{"compound": "zirconium trialuminide", "space_group": "I4/mmm, No. 139", "system": "ruthenium-on-zirconium substitution, ZrAl3 prototype, tI16", "method": "PBEsol + defect scattering theory", "remark": "not checked against measurements", "Δρ_0,avg/c in the dilute limit [μΩ cm per at.%]": 61.8}
{"compound": "amorphous InGaZnO₄ generated with a cooling rate of 270 K/ps", "system": "O atom (bonded to 1 Ga and 2 Zn at 1.80 to 1.97 Å), quenched, defect-free, sample ID 3", "method": "r2SCAN with semicore states", "remark": "such values missed their lab check; a learned potential made the glass", "C_Q (e²qQ/h) of ¹⁷O [MHz]": 4.01}
{"compound": "P42/nmc tetragonal ZrO₂ containing 12.5% gallium and 12.5% niobium on the metal sites", "system": "cell and ions relaxed to zero stress, single Zr₂₄Ga₄Nb₄O₆₄ SQS cell", "method": "DFT (PBEsol)", "remark": "the same calculation in r2SCAN+rVV10 missed its lab check; the tetragonal cell is distorted, and is tetragonal only on average; the cell is held, and may deform if free; linear only in small fields", "⟨ε^S⟩, static relative permittivity": 42.7, "minimum principal static dielectric constant (clamped, constant strain)": 19.4, "middle principal static relative permittivity at fixed strain": 49.0, "highest principal static relative permittivity at constant strain": 59.6}
{"compound": "Rb–Tc pair (neutral atoms, isolated)", "system": "lowest-lying state found, rV(r)/(Z_1Z_2) in atomic units", "method": "scalar-relativistic r2SCAN", "remark": "not checked against measurements; the basis may hold a barely bound electron too tightly", "Coulomb screening factor for atoms 0.35 Å apart": 0.100}
{"compound": "beta-Si3N4", "space_group": "P63/m", "system": "Ca on Si's site, charge -2", "method": "HSE06 hybrid DFT", "remark": "its small supercell probably lowers the symmetry", "on-site force constant of Ca along the softest direction [eV/Å²]": 15.2, "intermediate principal on-site spring constant k_mid of calcium [eV/Å²]": 18.7, "maximum principal value of the onsite force-constant tensor Φ_ii of the calcium atom [eV/Å²]": 24.1}
{"compound": "bare TiN(100)", "system": "reaction RuCp2 → C10H9Ru* + H* (by C-H scission, on the surface's metal atoms; RuCp2 = bis(cyclopentadienyl)ruthenium) at a full inhibitor layer of 3-hexyne (bound by hexyne → C6H9* + ½ H2; 2.8 per nm²), less one molecule per cell,, 1.78 nm² cell, gas at 10 Pa", "method": "transition-state theory on r2SCAN+rVV10", "remark": "not checked against measurements; with estimated vibrations", "Arrhenius activation energy E_a with the adsorbed state as initial state, T = 250 °C [eV]": 1.55, "log10 of the frequency factor for reaction of the adsorbed molecule in s⁻¹ at 250 °C": 12.8, "log10 of the rate constant from the adsorbed state in s⁻¹ at 250 °C": -2.2, "log10 of the reverse rate constant in s⁻¹ at 250 °C": 5.2, "log10 of the reaction probability per surface collision at 250 °C": -10.6}
{"compound": "non-crystalline Ga₂O₃", "system": "O atom (neighbours Ga at 1.84 Å (which has 3 O), Ga at 1.91 Å (5 O), Ga at 1.92 Å (4 O); 2.51 Å from the defect) at an O vacancy (charge +1; the missing O was bonded to 3 Ga; nearest metals Ga at 1.7 Å, Ga at 1.9 Å, Ga at 2.1 Å, Ga at 3.0 Å and Ga at 3.5 Å)", "method": "HSE06 on r2SCAN geometries", "remark": "a learned potential made the glass; this form is never the stable one in HSE06", "atomic s spin population ρ_s in the PAW sphere [electrons]": 0.007, "α minus β p-electron population in the atom's PAW sphere [electrons]": 0.044}
{"compound": "α-cristobalite SiO₂(101) with 4.9 Q³ silanols/nm²", "system": "Mo atom (in C3H7Cl3MoO; bonded to O and 3 Cl, and to 2 O of the surface) of the adsorbed product of the step O-MoCl4* + iPrOH → O-MoCl3(OiPr)* + HCl (earlier: MoCl5 binds at O-H and loses Cl as HCl), coverage 0.61 × 10¹⁴ cm⁻²", "method": "PBEsol ΔSCF on r2SCAN+rVV10 geometries", "remark": "its lab check passed, but had no case like this; its calibration, in a metal, may not carry over; the product may have lower forms; about the mean of a spin-split line; functionals disagree widely; less sure for a transition metal in a compound", "E_B(Mo 3d5/2) (adsorbate-free surface E_vac = 0, calibrated to one experimental line) [eV]": 237.50}
{"compound": "clean W(110) surface", "system": "reaction Ta(NtBu)(NMe2)3 → Ta(NtBu)(NMe2)2* + NMe2* (Ta(NtBu)(NMe2)3 = (tert-butylimido)tris(dimethylamido)tantalum) at a full inhibitor layer of butanethiol (bound by BuSH → C4H9* + S* + ½ H2; 2.7 per nm²), less one molecule per cell,, A = 1.48 nm² per cell", "method": "rev-vdW-DF2//r2SCAN+rVV10", "remark": "not checked against measurements; the inhibitors move aside, over an unknown barrier", "ΔE_r for forming the adsorbed products from the non-interacting reactants [eV]": -0.91}
{"compound": "gas-phase reaction AlCp → Al + Cp", "method": "CCSD(T)//PBE0-D3(BJ)", "remark": "not checked against measurements", "reaction enthalpy Δ_rH at T = 298 K [kJ/mol]": 388.2}
{"compound": "reaction TaH3Cp2* + H* → TaH2Cp2* + H2* on Si-terminated TaSi2(10-12)", "method": "RPBE//rev-vdW-DF2", "reaction barrier referenced to the separately adsorbed reactants [eV]": 0.96}
{"compound": "silyl-transfer reaction Nb(CH₃)₃Cl₂ + SiH₄ → Nb(SiH₃)(CH₃)₃Cl + HCl in the gas phase", "method": "r2SCAN-D4//ωB97X-D3(BJ)", "remark": "not checked against measurements; the saddle lies below the separated products", "activation enthalpy ΔH‡ at 298 K for the singlet pathway from isolated reactants [kJ/mol]": 165.3}
{"compound": "HCOOH adsorbate on the clean (0001) surface of ruthenium", "system": "molecular adsorption, coverage 0.99 nm⁻²", "method": "rev-vdW-DF2", "remark": "the same calculation in r2SCAN+rVV10 missed its lab check; at best metastable, as a reacted form is lower in r2SCAN+rVV10", "adsorption energy (negative if bound) [eV]": -0.84}
{"compound": "clean Cu(111) surface", "system": "Cl atom (in ClIn; bonded to In) of reacted InCl3 (split into ClIn (on Cu) and 2 × Cl (on Cu)), coverage 1.14 × 10¹⁴ cm⁻²", "method": "r2SCAN ΔSCF on r2SCAN+rVV10 geometries", "remark": "not checked against measurements; other products may be lower; a charge-transfer final state, so the main line may lie higher", "BE(Cl 2p3/2) + Φ(adsorbate-free surface) − BE(Cl 2p3/2, Cl bonded to In in InCl₃ gas) [eV]": -2.98, "screening term in ΔE_B(Cl 2p3/2) relative to In-bound Cl in InCl₃(g), with the adsorbate-free work function φ added to the Fermi-referenced E_B [eV]": -2.20}
{"compound": "Si3H8 adsorbed on Ni/Si-terminated NiSi(010) (axes b < a < c)", "method": "rev-vdW-DF2", "remark": "this method missed its lab check on binding energies; an adsorbate has partly split; some starts fell apart, so it may be short-lived", "Gibbs adsorption energy within the harmonic approximation at 200 °C and 10 Pa [eV]": -0.27, "Gibbs adsorption energy within the harmonic approximation at 300 °C and 10 Pa [eV]": 0.02, "Gibbs adsorption energy within the harmonic approximation at 400 °C and 10 Pa [eV]": 0.31}
{"compound": "Si-doped wurtzite AlN with Si on 6.25% of cation sites and charge-compensating vacancies on 2.08% of cation sites", "system": "cell and ions relaxed to zero stress, single Al₄₄Si₃N₄₈ SQS cell", "method": "r2SCAN+rVV10", "remark": "this method missed its lab check", "ordinary component of the high-frequency dielectric tensor, E ⊥ c": 4.20, "extraordinary component of the high-frequency dielectric tensor, E ∥ c": 4.39}
{"compound": "gas-phase reaction SiI3N(CH3)2 → SiIN(CH3)2 + I2", "method": "r2SCAN+rVV10//PBE0-D3(BJ)", "remark": "not checked against measurements", "reaction enthalpy Δ_rH at T = 298 K [kJ/mol]": 275.9}
{"compound": "hydrogen interstitial (H_i) in a-In-Ga-Zn-O with In:Ga:Zn = 2:3:1", "system": "E_F = E_CBM, μ = ½E(H₂)", "method": "HSE06 hybrid DFT", "remark": "a learned potential made the glass; the activation energy is too high, to judge by measurements", "std. dev. over samples of the combined lowest formation energy and long-range migration barrier, charge +1 [eV]": 0.13}
{"compound": "nickel monoaluminide", "space_group": "Pm-3m, No. 221", "system": "Cl at a vacancy trap on the Ni sublattice", "method": "PBEsol on rescaled r2SCAN geometries", "remark": "not checked against measurements; the small cell strains the interstitial, raising its energy", "log₁₀ c_v for 50% Cl trapping at 100 °C (c_v in vacancies per host atom)": -42.5, "log₁₀ c_v for 50% Cl trapping at 400 °C (c_v in vacancies per host atom)": -23.8, "log₁₀ c_v for 50% Cl trapping at 800 °C (c_v in vacancies per host atom)": -15.2}
{"compound": "Rh(C₂H₄)₂* on Rh(211)", "method": "RPBE//rev-vdW-DF2", "remark": "the same calculation in rev-vdW-DF2 missed its lab check; a pose with a barely broken bond is lower; some starts fell apart, so it may be short-lived", "formation energy relative to Rh(s), CH₄(g) and H₂(g) [eV]": 3.82}
{"compound": "the reaction Mo(N(CH3)2)4* → Mo(N(CH3)2)3* + N(CH3)2* on Mo(110) precovered with 1.7 N(CH3)2 per nm²", "system": "1.75 nm² cell", "method": "rev-vdW-DF2", "transition-state Mo–N bond length for the bond being broken [Å]": 2.86, "absolute value of the transition-state imaginary frequency, frozen slab [1/cm]": 64, "net charge on the adsorbate at the saddle point (Bader partitioning) [e]": -1.01, "ZPVE correction to the forward barrier height [eV]": -0.02}
{"compound": "cobalt metal", "space_group": "P6₃/mmc, No. 194", "system": "cleavage fracture on a (0001) plane decorated with Zr_Co substitutional defects, 4.78 Zr atoms/nm² (1 per 4 primitive surface cells), charge-neutral supercell, cleaved between atomic layers 1.98 Å apart", "method": "RPBE on rescaled PBEsol geometries", "remark": "not checked against measurements", "ideal work of separation to form two relaxed surfaces [J/m²]": 3.11}
{"compound": "clean m-HfO₂(001)", "system": "etch step CH3Cl(g) → CH3 (on 1 O) + Cl (on 2 Hf) (CH3Cl breaking its C-Cl bond), surface area of 1.06 nm² per cell", "method": "transition-state theory on ωB97M-V//r2SCAN+rVV10", "remark": "not checked against measurements; the surface is metastable, as it has a lower form", "log10 of the rate of passing over the activation barrier in s⁻¹ per available site, gas reactant at 1 Torr, 250 °C": -8.1, "log10 of the rate of passing over the activation barrier in s⁻¹ per available site, gas reactant at 1 Torr, 600 °C": -3.8, "lg(k/s⁻¹) at 25 °C, reactant already adsorbed": -19.2, "lg(k/s⁻¹) at 250 °C, reactant already adsorbed": -5.5, "lg(k/s⁻¹) at 600 °C, reactant already adsorbed": 1.8}
{"compound": "wurtzite AlN with B on 16.7% of the cation sites", "system": "(0001) film at -1% biaxial strain, one quasi-random Al40B8N48 cell, single domain", "method": "r2SCAN+rVV10", "remark": "functionals disagree widely", "frozen-ion piezoelectric constant e33 [C m⁻²]": -0.53, "internal-strain part of the piezoelectric stress constant e33 [C m⁻²]": 1.28}
{"compound": "Heusler ScCu₂In", "method": "PBEsol + Boltzmann transport", "remark": "the same calculation in r2SCAN missed its lab check", "carrier mean free path of the electrons at 295 K, as the ρλ product over the electron-phonon resistivity [nm]": 9.38, "current-weighted electron mean free path at 295 K [nm]": 10.1}
{"compound": "gas-phase dissociation GeMe3(tBu) → GeMe3 + tBu", "method": "B2GP-PLYP-D3(BJ)//ωB97X-D3(BJ)", "remark": "not checked against measurements", "ΔE_diss(0 K) [eV]": 3.11}
{"compound": "bulk crystalline In₂O₃", "space_group": "Ia-3", "system": "etch reaction 1/2 In2O3(s) + 3 HCl(g) + NMe3(g) → InCl3(NMe3)(g) + 1.5 H2O(g)", "method": "rev-vdW-DF2//r2SCAN+rVV10", "remark": "only r2SCAN+rVV10 has a lab check's verdict; the last uptake includes an O atom's return to its site", "overall reaction energy per removed atom [eV]": -1.79}
{"compound": "polar orthorhombic (Pca21) ZrO2 with Ce on 6.25% of the cation sites", "system": "clamped to the polar phase's (001) plane at 0% biaxial strain, in its own lowest orientation, one quasi-random Zr30Ce2O64 cell", "method": "r2SCAN meta-GGA", "remark": "not checked against measurements", "relative energy with respect to the ferroelectric Pca2_1 film [meV per formula unit]": 0.0}
{"compound": "amorphous Al₂O₃ surface bearing 7.2 OH groups per nm²", "system": "reaction O-[C4H12NSi]* + Mo(NtBu)2(NMe2)2 → O-Mo(NtBu)2(NMe2)* + [C4H12NSi]NMe2 (Mo(NtBu)2(NMe2)2 = bis(tert-butylimido)bis(dimethylamido)molybdenum) at a full inhibitor layer of bis(dimethylamino)dimethylsilane (bound by SiMe2(NMe2)2 + H* → SiC4H12N* + C2H7N; 1.8 per nm²), less one molecule per cell,, A = 1.11 nm² per cell", "method": "rev-vdW-DF2//r2SCAN+rVV10", "remark": "not checked against measurements; one patch of a glass that a learned potential made; other bonds change too; the slab has a lower form", "ΔE_r for forming the adsorbed products from the non-interacting reactants [eV]": 0.36, "ΔE_rxn (separated reactants → separated products) [eV]": 0.31}
{"compound": "ligand-exchange intermediate for HfF₄(g) + SiH₂Cl₂(g) → HfHF₃(g) + SiHCl₂F(g)", "system": "on the singlet surface, new bonds made with the old ones still present", "method": "r2SCAN-D4//ωB97X-D3(BJ)", "remark": "not checked against measurements", "H(298 K) − ΣH(free reactants, 298 K) [kJ/mol]": 59.0}
{"compound": "BuPO3H2 adsorbed on Si(100)-(2×1), with one OH and one H on each dimer, and every OH on the same side of the row", "system": "molecular adsorption, coverage 0.42 nm⁻²", "method": "r2SCAN+rVV10", "remark": "not checked against measurements", "adsorption energy (negative if bound) [eV]": -1.19}
{"compound": "wurtzite GaN with Ca on 25% of the cation sites and Sn on 25% of the cation sites", "system": "stress-free, one quasi-random Ga24Ca12Sn12N48 cell, single domain", "method": "r2SCAN+rVV10", "remark": "this method missed its lab check; the gap is narrow, which makes responses unsure", "piezoelectric charge coefficient (d33) [pm/V]": 10.2, "piezoelectric charge coefficient (d31) [pm/V]": -4.7, "piezoelectric charge coefficient (d15) [pm/V]": -5.9, "d33,f piezo coefficient of a clamped thin film (c-axis direction) [pm/V]": 5.94}